Formula, Case, Functional, Remark, O–Ta bond length [Å], Interatomic distance of the O-Al bond (substrate to adsorbate) [Å]
"Ta₂O₅ (amorphous, 4.7 surface OH per nm²)", "surface O atom (bonded to Ta, and to Al of the adsorbate; 1.2 Å below the adsorbate-free surface's top heavy atom) beside the adsorbed product of the step O-H* + O-AlMe2* → (O)2AlMe* + CH4 (earlier: AlMe3 monomer binds at O-H and loses Me as CH4), coverage = 0.79/nm2", r²SCAN+rVV10, "one small patch, and a learned potential made the glass; the surface is metastable, as it has a lower form; the product may have lower forms", 1.87, 1.75